{"compound": "wurtzite GaN", "space_group": "P63mc", "system": "Ge on Ga's site next to interstitial N, charge +1, spin 1/2, about C1 symmetry, nucleus: Ga with 4 N at 1.91 to 1.94 Å, 2.64 Å from the atom with the most spin", "method": "PBEsol on HSE06 geometries", "remark": "the isotropic part lacks core polarization", "isotropic ⁶⁹Ga hyperfine coupling a [MHz]": 68.1, "axial ⁶⁹Ga hyperfine coupling b (A∥ = a + 2b) [MHz]": 11.3}
{"compound": "β-gallium oxide", "system": "nearest-neighbor V(O)–Be(Ga) pair, charge 0, spin 1/2, on the Ga site with 4 O at a mean 1.84 Å and the O site with 3 Ga at a mean 1.91 Å, about Cs symmetry, nucleus: Ga with 6 O at 1.93 to 2.12 Å, 3.08 Å from the atom with the most spin, mean of 2 alike", "method": "PBEsol on HSE06 geometries", "remark": "this charge is never the stable one; the isotropic part lacks core polarization", "isotropic ⁶⁹Ga hyperfine coupling a [MHz]": 73.9, "axial ⁶⁹Ga hyperfine coupling b (A∥ = a + 2b) [MHz]": 0.63}